First-principles data

Compound & System & Functional & Remark & Quadrupole coupling C_Q of ¹¹⁵In [MHz] \\
\hline
a-InGaZnO₄ at a low density of 5.53 g/cm³ & In atom (bonded to 5 O; 3.87 Å from the defect) at an O vacancy holding one H (charge +1; as H on metal; the missing O was bonded to 2 In and 1 Ga; nearest metals In at 2.0 Å, In at 2.2 Å, Ga at 2.9 Å, Ga at 3.1 Å and Zn at 3.2 Å) & HSE06 on r²SCAN geometries & such values missed their lab check, which had only other elements; a learned potential made the glass & -244 \\